transition-state theory on ωB97M-V//r2SCAN+rVV10 run on amorphous Al2O3 with 7.2 OH/nm², reaction O-H* + Zr(NMe2)4 → O-Zr(NMe2)3* + HNMe2 (Zr(NMe2)4 = tetrakis(dimethylamido)zirconium), 1.11 nm² supercell, gas pressure 10 Pa (remark: r2SCAN+rVV10 missed its lab check on sticking probabilities; crowded by its periodic images; includes a surface proton's move; one patch of a glass that a learned potential made; the slab has a lower form) finished: log10 of the net rate per site in s⁻¹ at 150 °C, ignoring competing reactions = 4.2, log10 of the net rate per site in s⁻¹ at 250 °C, ignoring competing reactions = 4.1, log10 of the net rate per site in s⁻¹ at 350 °C, ignoring competing reactions = 4.1, log10 of the net rate per site in s⁻¹ at 450 °C, ignoring competing reactions = 4.1
transition-state theory on optB88-vdW//r2SCAN+rVV10 run on bare (0001) face of ruthenium, reaction [C5H9O2]* + HfCl4 → Cl* + [C5H9O2]HfCl3* at a full inhibitor layer of pivalic acid (bound by tBuCOOH → C5H9O2* + ½ H2; 3.8 per nm²), 1.57 nm² supercell, gas pressure 10 Pa (remark: not checked against measurements; a product has no bond to the surface, and might desorb; from a constrained structure, not a true saddle; the top may be a constrained point on the way into the layer; with estimated vibrations) finished: log10 of the net rate per site in s⁻¹ at 150 °C, ignoring competing reactions = -6.5, log10 of the net rate per site in s⁻¹ at 250 °C, ignoring competing reactions = -5.3, log10 of the net rate per site in s⁻¹ at 350 °C, ignoring competing reactions = -4.4
transition-state theory on rev-vdW-DF2//r2SCAN+rVV10 run on methylated amorphous SiO2 (a model of SiOCH), with 2.8 Si-CH3 and 1.4 OH per nm², reaction OH* + CF3COOH → O2CCF3* + H2O, 1.45 nm² cell, gas at 10 Pa (remark: this method missed its lab check on sticking probabilities; one patch of a glass that a learned potential made; the slab may have a lower form) finished: log10 of the net rate per site in s⁻¹ at 150 °C, ignoring competing reactions = -5.5, log10 of the net rate per site in s⁻¹ at 250 °C, ignoring competing reactions = -4.7, log10 of the net rate per site in s⁻¹ at 350 °C, ignoring competing reactions = -4.1, log10 of the net rate per site in s⁻¹ at 450 °C, ignoring competing reactions = -3.7
transition-state theory on rev-vdW-DF2//r2SCAN+rVV10 run on amorphous Si3N4 with 4.3 NH2 and 4.3 NH per nm², reaction [C2H3O2]* + Mo(MeCp)(CO)2(NO) → [C2H3O2]Mo(MeCp)(CO)(NO)* + CO (Mo(MeCp)(CO)2(NO) = dicarbonyl(methylcyclopentadienyl)(nitrosyl)molybdenum) at a full inhibitor layer of acetic acid (bound by AcOH + NH2* → C2H3O2* + NH3; 4.3 per nm²), 1.16 nm² cell, gas at 10 Pa (remark: not checked against measurements; an unconfirmed saddle; its edge-sharing tetrahedra may be unusually reactive; one patch of a glass that a learned potential made; the slab has a lower form; with estimated vibrations) finished: log10 of the net rate per site in s⁻¹ at 150 °C, ignoring competing reactions = -16.3, log10 of the net rate per site in s⁻¹ at 250 °C, ignoring competing reactions = -13.5, log10 of the net rate per site in s⁻¹ at 350 °C, ignoring competing reactions = -11.6